orthorhombic Co2Si by r2SCAN => μ_0M_s 0.57 T, magnitude of the spin polarization at the Fermi level 29 %, min(E_non-FM) − E_FM 16 meV per magnetic atom
VTi2O4 [C2/m, No. 12] by r²SCAN+U => μ_0M_s 0.00 T, min(E_non-FM) − E_FM -129 meV per magnetic atom
NiSO4 [Cmcm, No. 63] by r²SCAN+U => μ_0M_s 0.00 T, min(E_non-FM) − E_FM -10 meV per magnetic atom
VGdO4 [I41/amd, No. 141] by r²SCAN+U => μ_0M_s 0.00 T, min(E_non-FM) − E_FM -1 meV per magnetic atom
GdCuO3 [R-3c] by r²SCAN+U => μ_0M_s 0.00 T, min(E_non-FM) − E_FM -114 meV per magnetic atom
Ca2FeN2 [C2/m] by r2SCAN => μ_0M_s 0.00 T, min(E_non-FM) − E_FM -343.9 meV per magnetic atom
Co3FeYB [P6/mmm, No. 191] by r2SCAN => μ_0M_s 0.00 T, magnitude of the spin polarization at the Fermi level 0.00 %, min(E_non-FM) − E_FM -8 meV per magnetic atom [experiment: saturation moment per atom 0.717 μB]
ZrMnSr2O6 [Fm-3m, No. 225] by r²SCAN+U => μ_0M_s 0.00 T
V3CaO5 [Cmcm, No. 63] by HSE06 => μ_0M_s 0.00 T
Fe3O4 [Imma, No. 74] by r²SCAN+U => μ_0M_s 0.62 T [experiment: Fe3O4 (magnetite, Fd-3m): saturation magnetisation 0.6 T (saturation)]